Computed values

The scandium-tantalum pair (ScHf–TaHf) in monoclinic hafnium oxide (charge +1, spin 1/2, about C1 symmetry, nucleus: Sc with 7 O at 2.05 to 2.31 Å, part of the defect, 2.19 Å from the atom with the most spin) was studied in HSE06 (remark: transition-metal guests' couplings missed their lab check), where its ⁴⁵Sc isotropic hfc constant equals -12.1 MHz and its (A∥ − a_iso)/2 for the ⁴⁵Sc nucleus equals -0.30 MHz.